DFT results

Task: estimate the HSE06 on r2SCAN geometries result for an O atom (bonded to 4 Zn; 3.58 Å from the defect) at an O vacancy with one H 2.6 Å away (charge -1; as H on metal; the missing O was bonded to 4 Zn; the metals nearest to the vacant site are Zn at 1.5 Å, Zn at 1.6 Å, Zn at 1.8 Å, Zn at 2.1 Å and Zn at 3.5 Å) in gallium zinc oxide (amorphous, 1 Ga per 2 Zn) (remark: such values missed their lab check; a learned potential made the glass; metals trap two of the electrons, and in HSE06 such forms are almost never as stable as charge +1).
Answer: ¹⁷O quadrupolar coupling constant C_Q 3.00 MHz

Q: What does LAK on r2SCAN geometries give for an O atom (bonded to 3 Ga; 3.21 Å from the defect) at interstitial H (charge +1; as a hydroxyl; nearest metals Zn at 2.4 Å, Ga at 2.5 Å, Ga at 2.8 Å, Ga at 2.8 Å and Ga at 2.9 Å) in gallium zinc oxide (amorphous, 2 Ga per 1 Zn) (remark: such values missed their lab check; a learned potential made the glass; includes a lasting rearrangement of the glass)?
A: The ¹⁷O quadrupolar coupling constant C_Q is 4.84 MHz.

Q: What does r2SCAN meta-GGA give for an O atom (bonded to 3 Ga at 1.86 to 1.94 Å) in amorphous InGaZnO_x (In/Ga/Zn molar ratio 2/3/1) (defect-free, melt-quenched sample 4) (remark: such values missed their lab check; a learned potential made the glass)?
A: The ¹⁷O quadrupolar coupling constant C_Q is 6.28 MHz and the electric field gradient asymmetry parameter is 0.18.

Task: estimate the r2SCAN meta-GGA result for an O atom (bonded to 3 In and 1 Zn; 3.46 Å from the defect) at an O vacancy (charge +2; the missing O was bonded to 2 In and 2 Zn; nearest metals Zn at 2.3 Å, Zn at 2.3 Å, In at 2.7 Å, In at 3.0 Å and Zn at 3.0 Å) in amorphous In-Zn oxide (In:Zn = 1:2) (remark: such values missed their lab check; a learned potential made the glass).
Answer: ¹⁷O quadrupolar coupling constant C_Q 1.68 MHz and electric field gradient asymmetry parameter 0.51

Task: estimate the LAK on r2SCAN geometries result for an O atom (bonded to 3 In and 1 Ga; 2.79 Å from the defect) at an O vacancy holding one H (charge +1; as H on metal; the missing O was bonded to 3 In and 1 Ga; nearest metals In at 2.0 Å, In at 2.4 Å, Ga at 2.5 Å, In at 2.6 Å and In at 2.8 Å) in indium gallium oxide (amorphous, 3 In per 1 Ga) (remark: such values missed their lab check; a learned potential made the glass; includes a lasting rearrangement of the glass; the sign means little, as η is near 1).
Answer: ¹⁷O quadrupolar coupling constant C_Q 2.86 MHz

Task: estimate the r2SCAN meta-GGA result for an O atom (bonded to 3 In; 3.20 Å from the defect) at an O vacancy holding two H (charge 0; as two H on metals; the missing O was bonded to 3 In; nearest metals In at 2.0 Å, In at 2.3 Å, In at 2.5 Å, Zn at 2.9 Å and In at 3.4 Å) in indium zinc oxide (amorphous, 5 In per 1 Zn) (remark: such values missed their lab check; a learned potential made the glass).
Answer: ¹⁷O quadrupolar coupling constant C_Q 4.96 MHz and electric field gradient asymmetry parameter 0.48

Q: What does HSE06 on r2SCAN geometries give for an O atom (bonded to 3 Ga; 3.61 Å from the defect) at interstitial H (charge +1; as a hydroxyl; nearest metals Ga at 2.4 Å, Ga at 2.4 Å, Ga at 2.7 Å, In at 3.1 Å and Ga at 3.1 Å) in amorphous InGaZnO_x (In/Ga/Zn molar ratio 1/4/1) (remark: such values missed their lab check; a learned potential made the glass; the sign means little, as η is near 1)?
A: The ¹⁷O quadrupolar coupling constant C_Q is 3.42 MHz.

Q: What does HSE06 on r2SCAN geometries give for an O atom (bonded to 2 Ga and 1 Zn at 1.86 to 1.96 Å) in amorphous Ga-Zn oxide (Ga:Zn = 1:1) (defect-free, quenched sample 7) (remark: such values missed their lab check; a learned potential made the glass)?
A: The ¹⁷O quadrupolar coupling constant C_Q is 5.52 MHz.